Calculated properties

Ba2SbVN4 in P4mm, No. 99 by MS2 (remark: doubtful: it includes the strain energy of another functional's geometry) => formation energy per atom -0.48 eV atom⁻¹
BiAs5Se6Te3 in P3m1 by r2SCAN+D3(BJ) => formation energy per atom -0.06 eV atom⁻¹